{"compound": "SbBN2", "space_group": "Cmm2, no. 35", "method": "DFT (LDA)", "remark": "doubtful: it includes the strain energy of another functional's geometry", "E_f [eV/atom]": 0.14}
{"compound": "ordered CdS0.5Se0.5", "space_group": "R-3m, no. 166", "method": "DFT-PBEsol", "E_f [eV/atom]": -0.50}
{"compound": "ZrSnSe4", "space_group": "Cmmm, no. 65", "method": "WC", "remark": "doubtful: it includes the strain energy of another functional's geometry", "E_f [eV/atom]": -0.68}
{"compound": "magnesium difluoride", "space_group": "Imma, no. 74", "system": "started as Imma", "experiment": "MgF2 (P42/mnm): formation enthalpy -1121 kJ/mol", "method": "DFT-PBE", "E_f [eV/atom]": -3.45}
{"compound": "La2NF2Br", "space_group": "P-6m2, no. 187", "method": "PET-MAD-S 1.6 (machine-learned potential)", "E_f [eV/atom]": -3.07}
{"compound": "ordered AlAs0.25Sb0.75", "space_group": "R3m, no. 160", "method": "DFT (LDA)", "E_f [eV/atom]": -0.24}
{"compound": "ordered In0.5Al0.5As", "space_group": "P4/mmm, no. 123", "method": "DFT-PBEsol", "E_f [eV/atom]": -0.09}
{"compound": "Cs2PtBr3F3", "space_group": "Fmm2, no. 42", "method": "DFT (LDA)", "remark": "doubtful: it includes the strain energy of another functional's geometry", "E_f [eV/atom]": -1.79}
{"compound": "Sn3Si4C3Ge4", "space_group": "R3m", "method": "DFT-PBEsol", "remark": "doubtful: it includes the strain energy of another functional's geometry", "E_f [eV/atom]": 0.40}
{"compound": "ditantalum boride", "space_group": "P-3m1, no. 164", "method": "DFT-PBEsol", "E_f [eV/atom]": -0.37}
{"compound": "B2 AuZn", "experiment": "formation enthalpy -46.1 kJ/mol (298 K)", "method": "DFT-PBE", "E_f [eV/atom]": -0.21}
{"compound": "La2BiAlO6", "space_group": "C2/m, no. 12", "method": "MACE-MPA-0 (machine-learned potential)", "E_f [eV/atom]": -2.83}
{"compound": "KSrLaTeO6", "space_group": "F-43m, no. 216", "method": "PBE+D3", "remark": "doubtful: it includes the strain energy of another functional's geometry", "E_f [eV/atom]": -1.95}
{"compound": "CoCuSi2", "space_group": "Pmn21, no. 31", "method": "MACE-MPA-0 (machine-learned potential)", "E_f [eV/atom]": -0.23}
{"compound": "Mo3Mn3Sn2", "space_group": "Pm, no. 6", "method": "DFT-PBE", "remark": "doubtful: it includes the strain energy of another functional's geometry", "E_f [eV/atom]": 0.24}
{"compound": "SrGeS3", "space_group": "R32, no. 155", "method": "DFT (r2SCAN)", "E_f [eV/atom]": -0.90}
{"compound": "GaYN2", "space_group": "Cm, no. 8", "method": "PET-OMAD-S (machine-learned potential)", "E_f [eV/atom]": -0.97}
{"compound": "GeSi3O8", "space_group": "P321", "system": "P321 order with 12% unlike pairs", "method": "DFT (r2SCAN)", "E_f [eV/atom]": -2.72}
{"compound": "BaCr2Zn9", "space_group": "P6/mmm, no. 191", "method": "DFT-PBE", "E_f [eV/atom]": 0.16}
{"compound": "ordered WSe0.5Te1.5", "space_group": "P3m1, no. 156", "method": "DFT (LDA)", "remark": "doubtful: it includes the strain energy of another functional's geometry", "E_f [eV/atom]": -0.10}
{"compound": "Al7Ge2Si7", "space_group": "P3m1, no. 156", "method": "MACE-MPA-0 (machine-learned potential)", "E_f [eV/atom]": 0.26}
{"compound": "W2TiVS8", "space_group": "Cmm2", "method": "LAK", "remark": "doubtful: it includes the strain energy of another functional's geometry", "E_f [eV/atom]": -0.78}
{"compound": "BiAlSe3", "space_group": "R3c, no. 161", "method": "DFT-PBEsol", "remark": "doubtful: it includes the strain energy of another functional's geometry", "E_f [eV/atom]": -0.52}
{"compound": "Li2I3", "space_group": "R-3c, no. 167", "method": "PET-MAD-S 1.6 (machine-learned potential)", "E_f [eV/atom]": -1.10}
{"compound": "boron nitride", "space_group": "Fm-3m, no. 225", "experiment": "BN (phase not stated): formation enthalpy -254.4 kJ/mol, or -1.318 eV/atom (298 K)", "method": "MS2", "remark": "doubtful: it includes the strain energy of another functional's geometry", "E_f [eV/atom]": 0.58}
{"compound": "BaNbIr6Si4", "space_group": "P6/mmm, no. 191", "method": "DFT-PBEsol", "E_f [eV/atom]": -0.42}
{"compound": "In4AlN2Sb3", "space_group": "R3m", "method": "DFT (r2SCAN)", "E_f [eV/atom]": 0.16}
{"compound": "Ge4SnC3", "space_group": "P3m1, no. 156", "method": "DFT (r2SCAN)", "remark": "doubtful: it includes the strain energy of another functional's geometry", "E_f [eV/atom]": 0.68}
{"compound": "Li5Cr4FeO10", "space_group": "R-3m", "method": "PBE+U", "E_f [eV/atom]": -2.32}
{"compound": "SrGeTi2O6", "space_group": "P4mm, no. 99", "method": "DFT (r2SCAN)", "remark": "doubtful: it includes the strain energy of another functional's geometry", "E_f [eV/atom]": -2.93}
{"compound": "TiSnS3Se", "space_group": "P3m1, no. 156", "method": "PET-MAD-S 1.6 (machine-learned potential)", "remark": "doubtful: it includes the strain energy of another functional's geometry", "E_f [eV/atom]": -0.94}
{"compound": "ordered Zr0.5Ti0.5Nb2N3", "space_group": "C2, no. 5", "method": "DFT (r2SCAN)", "E_f [eV/atom]": -1.45}